Simulation summary

formula & system & functional & remark & electronic contribution to the reaction energy [eV] & reaction free energy at 200 °C with each gas at 1 bar [eV] & reaction free energy at 300 °C with each gas at 1 bar [eV] & reaction free energy at 400 °C with each gas at 1 bar [eV] \\
\hline
reaction Ru(CH2CHCH2)2(cod)(g) + 5/3 chd(g) → Ru(s) + 5/3 cyclo[CH2CH2CH2CH2CHCH](g) + 14/3 CH2CCH2(g) & chd: 1,3-cyclohexadiene, cod: 1,5-cyclooctadiene & optB88-vdW//rev-vdW-DF2 & this method missed its lab check, putting depositions too far uphill & 5.03 & 1.09 & 0.36 & -0.36 \\
the reaction Rh(acac)3(g) + 9/2 N2H4(g) → Rh(s) + 9 HCN(g) + 6 CO(g) + 15 H2(g) & acac: acetylacetonate & RPBE//rev-vdW-DF2 & this method missed its lab check, putting depositions too far uphill & 16.41 & -4.52 & -7.99 & -11.49 \\
reaction IrF6(g) + 7 AlI3(g) → IrAl(s) + 6 AlFI2(g) + 9/2 I2(g) & - & r2SCAN+rVV10//rev-vdW-DF2 & this method missed its lab check, putting depositions too far uphill & -6.54 & -8.34 & -8.69 & -9.05 \\
reaction 4 Zn(C2H5)2(g) + MoCl4(g) → Mo(s) + 4 Zn(C2H5)Cl(g) + 4 C2H4(g) + 2 H2(g) & - & r2SCAN+rVV10//rev-vdW-DF2 & this method missed its lab check, putting depositions too far uphill & 0.56 & -3.14 & -3.79 & -4.44 \\
reaction Ti(N(CH3)2)2Cl2(g) + 3 SiH4(g) → TiSi2(s) + 2 CH3NCH2(g) + SiCl2(g) + 7 H2(g) & - & RPBE//rev-vdW-DF2 & this method missed its lab check, putting depositions too far uphill & 3.95 & -0.09 & -0.81 & -1.54 \\
reaction Pt(acac)2(g) + 1/2 Si2H6(g) → PtSi(s) + 2 CH3C(O)CHCCH2(g) + 1/2 H2(g) + 2 H2O(g) & acac: acetylacetonate & optB88-vdW//rev-vdW-DF2 & this method missed its lab check, putting depositions too far uphill & 0.96 & -1.64 & -2.15 & -2.66 \\
reaction 1/2 [Cu(iPr-amd)]2(g) → Cu(s) + 4/3 CH3CCH(g) + C2H2(g) + 2 HCN(g) + 23/6 H2(g) & iPr-amd: N,N'-diisopropylacetamidinate & r2SCAN+rVV10//rev-vdW-DF2 & this method missed its lab check, putting depositions too far uphill & 10.73 & 4.01 & 2.86 & 1.70 \\
reaction Co(CO)3(NO)(g) + 3 H2O(g) → Co(s) + 3 CO2(g) + 3 H2(g) + NO(g) & - & optB88-vdW//rev-vdW-DF2 & this method missed its lab check, putting depositions too far uphill & 1.48 & -0.49 & -0.79 & -1.09 \\